{"compound": "Hf16C15", "space_group": "R-3m", "method": "DFT-r2SCAN", "magnetic moment [Bohr magnetons per atom]": 0.0}